[DFT-HSE06] intermetallic Ga8Al3 in C2/m, no. 12, (100) facet, 4.3 Å film: theoretical bandgap energy = 0.00 eV
[r²SCAN+rVV10] lead(II) oxide (PbO) in I4/m, no. 87, substitutional lithium impurity at the lead site, 1 in 12: c = 3.422 angstrom, average nearest-neighbor distance at the 3-coordinate dopant site = 1.988 angstrom, per-atom volume change ΔV/V0 = -6.614 %
[WC] hafnium zirconium titanium oxide HfZrTi2O8 in I-4, no. 82 (remark: doubtful: it includes the strain energy of another functional's geometry): ΔHf = -3.35 eV/atom
[DFT-r2SCAN] D019 YMg3, neutral vacancy on the magnesium sublattice, 24-atom cell, Mg-rich: formation energy E_f = 1.46 eV
[DFT-HSE06] NiSr2O3Cl in P4/nmm, no. 129, (100) facet, 7.6 Å film (remark: doubtful: it includes the strain energy of another functional's geometry): surface energy per unit area = 0.67 J m-2
[DFT-PBEsol] hafnium titanium iridium oxide Hf2TiIrO8 in Cmm2, no. 35 (remark: doubtful; without LO-TO splitting): highest-frequency Γ mode without LO–TO splitting = 781 cm⁻¹
[HSE06+D3] SbSe2 in C2/m, no. 12, ultrathin sheet, 2 layers (remark: doubtful): valence band maximum below the vacuum level = 5.25 eV
[DFT-r2SCAN] intermetallic SrAu2ZnSn in I-4m2, no. 119, neutral tin antisite on the gold site, 25-atom cell, from the pure elements: formation energy E_f = 0.43 eV